Task: estimate the HSE06-D3(BJ)//r2SCAN+rVV10 result for the reaction [C5H7O2]* + HfCp2Cl2 → Cl* + [C5H7O2]Hf(C5H5)2Cl* (HfCp2Cl2 = dichlorobis(cyclopentadienyl)hafnium) at a full inhibitor layer of acetylacetone (enol) (bound by Hacac + OH* → C5H7O2* + H2O; 3.3 per nm²) on amorphous HfO2 with 6.7 OH per nm² (1.19 nm² cell) (remark: not checked against measurements; one patch of a glass that a learned potential made).
Answer: reaction energy from the separated reactants to the adsorbed products 0.02 eV

Task: estimate the optB88-vdW//rev-vdW-DF2 result for the reaction Ta(N(CH3)2)2* → Ta(CH3NCH2)(N(CH3)2)* + H* on Al-terminated Al3Ta(110) (remark: this method puts whole depositions too far uphill).
Answer: ΔE_rxn (species adsorbed separately) -0.01 eV

Q: What does optB88-vdW//rev-vdW-DF2 give for CH2CHCHC(a) → CHCHCHC(a) + H(a) on the Ru(10-11) facet (remark: not checked against measurements)?
A: The ΔE_rxn (species adsorbed separately) is -0.34 eV.

Q: What does optB88-vdW//rev-vdW-DF2 give for the reaction AlH(acac)* → Al(acac)* + H* on Al/Ir-terminated IrAl(110) (acac: acetylacetonate) (remark: this method puts whole depositions too far uphill; a bond is so stretched that an adsorbate may be little more than its pieces)?
A: The ΔE_rxn (species adsorbed separately) is -0.04 eV.

Q: What does optB88-vdW//rev-vdW-DF2 give for SiH3N(CH3)2* → N(CH3)2* + SiH3* on the Si-terminated TiSi(210) surface (b < c < a) (remark: not checked against measurements)?
A: The ΔE_rxn (species adsorbed separately) is 0.16 eV.

Task: estimate the rev-vdW-DF2 result for the bond-breaking step that turns adsorbed CH3 into adsorbed CH2 plus hydrogen adatom on Al/Ni-terminated NiAl(110) (remark: not checked against measurements).
Answer: ΔE_rxn (species adsorbed separately) 0.40 eV

Task: estimate the optB88-vdW//rev-vdW-DF2 result for the reaction CH2NH* → CHNH* + H* on Co(0001) (remark: not checked against measurements).
Answer: ΔE_rxn (species adsorbed separately) -0.26 eV

Q: What does r2SCAN+rVV10 give for the reaction FC6H4NH2 → C6H5FN* + H* (by N-H scission) on bare molybdenum(110) (supercell area of 1.12 nm²) (remark: not checked against measurements)?
A: The E(adsorbed products) − E(separated reactants), with the surface annealed is -3.88 eV.

Q: What does r2SCAN+rVV10 give for the reaction butanal → C4H7O* + H* (by C-H scission) on TiN(111) with a full monolayer of O at the next-layer N lattice sites and 1/3 ML H bonded to O (supercell area of 0.93 nm²) (remark: not checked against measurements)?
A: The reaction energy from the separated reactants to the adsorbed products is 2.11 eV.

Task: estimate the HSE06-D3(BJ)//r2SCAN+rVV10 result for the reaction CH3* + H* → CH4(g) (recombinative desorption) at the two atoms of one dimer (Ge-CH3 and Ge-H) on otherwise clean Si(001)-2×1 (2.36 nm² cell) (remark: not checked against measurements; other bonds change too; the surface rearranged as it relaxed).
Answer: reaction energy including product desorption 0.98 eV, reaction energy, final state = products on the surface before desorption 0.74 eV and E_des of the gaseous product 0.24 eV

Q: What does RPBE//rev-vdW-DF2 give for the reaction Si3H8* + Cl* → SiH3SiH2SiH2* + HCl* on Ru/Si-terminated CsCl-type RuSi(110) (remark: not checked against measurements; an adsorbate has partly split)?
A: The ΔE_rxn (species adsorbed separately) is 0.74 eV.

Q: What does r2SCAN+rVV10//rev-vdW-DF2 give for the reaction Ir(MeCp)(cod)* + H* → Ir(cod)* + MeCpH* on Ir(211) (MeCpH: 1-methylcyclopentadiene, cod: 1,5-cyclooctadiene) (remark: this method puts whole depositions too far uphill)?
A: The ΔE_rxn (species adsorbed separately) is -1.30 eV.

Q: What does RPBE//rev-vdW-DF2 give for the reaction CH3C(O)CHC(CH)O* → CH3C(O)CHC(C)O* + H* on Si-terminated CoSi2(111) (remark: not checked against measurements; the surface itself rearranges)?
A: The ΔE_rxn (species adsorbed separately) is 0.15 eV.

Task: estimate the r2SCAN+rVV10//rev-vdW-DF2 result for the surface reaction C2H5_ads → CH3_ads + CH2_ads at the Hf/N-terminated (100) surface of HfN (remark: not checked against measurements; the program warned about an electronic state).
Answer: ΔE_rxn (species adsorbed separately) 0.14 eV

Task: estimate the HSE06-D3(BJ)//r2SCAN+rVV10 result for the reaction O-H* + MoO2Cl2 → O-MoO2Cl* + HCl at a full inhibitor layer of bis(dimethylamino)dimethylsilane (bound by SiMe2(NMe2)2 + H* → SiC4H12N* + C2H7N; 2.3 per nm²) on hydroxylated (-111) surface of monoclinic ZrO2, with 4.5 bridging OH groups per nm² (supercell area of 1.33 nm²) (remark: not checked against measurements; other bonds change too; the reference layer relaxed to a lower form).
Answer: E(separated products) − E(separated reactants) 0.62 eV

Task: estimate the ωB97M-V//r2SCAN+rVV10 result for the etch step (*Si)GeH(OH)2 → *SiH + Ge(OH)2(g) (Ge(OH)2 leaving) on Si(111), with one H on each top Si atom (1.15 nm² cell) (remark: not checked against measurements).
Answer: ΔEr for forming the adsorbed products, before they desorb 0.37 eV